Calculated properties

Crystal  Symmetry  Case  Method  Remark  Log10 of the solubility in I atoms per host atom (100 °C)  Log10 of the solubility in I atoms per host atom (400 °C)  Log10 of the solubility in I atoms per host atom (800 °C)
cubic Al1 Os1  Pm-3m  I interstitial defect, host Al forced off its site and replaced there by I, exposed to 1 bar HI + 1 bar H2, compound formation suppressed  RPBE on rescaled r2SCAN geometries  not checked against measurements; the lowest interstitial has a host atom off its site, which may take a high barrier to reach; the small cell strains the interstitial, raising its energy  -143.6  -81.8  -53.1
orthorhombic iridium monosilicide  Pnma  I interstitial defect, kick-out configuration with I on the Si site, in equilibrium with 1 bar I2, provided no compound precipitates  PBEsol on rescaled r2SCAN geometries  not checked against measurements; the lowest interstitial has a host atom off its site, which may take a high barrier to reach; the small cell strains the interstitial, raising its energy  -82.0  -47.6  -31.5